First-principles data

Calculations on an isolated sheet of cadmium dibromide (lattice parameters set to HgBr2 values) with LDA yield an average electron effective mass of 0.43 mₑ.
With PBEsol, we obtain for an isolated sheet of dibismuth tritelluride an average electron effective mass of 0.09 mₑ.
With SevenNet-l3i5 (machine-learned potential), we obtain for CdZnSn2O6 (R3) a lowest zone-centre optic mode frequency (negative when imaginary) of 97.15 1/cm.
Calculations on hafnium tin oxide (Hf3SnO8) (P2/m) with PBEsol yield a cell volume per atom of 12.3 Å3/atom.